Calculated properties

Q: What does r²SCAN+rVV10 give for the reaction AsH3(g) → AsH2* + H* (dissociative adsorption) at two bonded surface atoms (bare Si and bare Si) on otherwise H-covered Si(110) (1.25 nm² cell)?
A: The TS distance between the As and Si atoms that become bonded is 2.39 Å, the TS distance between the H and Si atoms that become bonded is 2.12 Å, the d(As–H) at the TS (bond cleaved) is 1.66 Å and the lower bound on the imaginary frequency of the transition state is 823 cm^-1.

Task: estimate the r²SCAN+rVV10 result for the reaction AsH3(g) → AsH2* + H* (dissociative adsorption; AsH2 goes to the Si atom and H to the Ge atom) at two neighbouring rebonded atoms at a step's foot (bare Si and bare Ge) on otherwise H-saturated Si(001)(2×1) containing rebonded SB steps (surface cell area 4.73 nm²).
Answer: TS distance between the As and Si atoms that become bonded 2.38 Å, TS distance between the H and Ge atoms that become bonded 2.19 Å, d(As–H) at the TS (bond cleaved) 1.61 Å and lower bound on the imaginary frequency of the transition state 124 cm^-1

Task: estimate the r²SCAN+rVV10 result for the reaction AsH3(g) → AsH2* + H* (dissociative adsorption; AsH2 goes to the Si atom and H to the Sb atom) at the two atoms of one dimer (bare Si and bare Sb) on 2×1-reconstructed clean Si(001) (surface cell area 2.36 nm²).
Answer: TS distance between the As and Si atoms that become bonded 2.40 Å, TS distance between the H and Sb atoms that become bonded 2.00 Å, d(As–H) at the TS (bond cleaved) 1.87 Å and lower bound on the imaginary frequency of the transition state 863 cm^-1

Q: What does r²SCAN+rVV10 give for the reaction AsH3(g) → AsH2* + H* (dissociative adsorption) at the two atoms of one dimer (bare Si and bare Si) on clean Si(001)-2×1 with a single P atom immediately beneath the site (surface cell area 2.36 nm²)?
A: The TS distance between the As and Si atoms that become bonded is 2.40 Å, the TS distance between the H and Si atoms that become bonded is 2.18 Å, the d(As–H) at the TS (bond cleaved) is 1.62 Å and the lower bound on the imaginary frequency of the transition state is 829 cm^-1.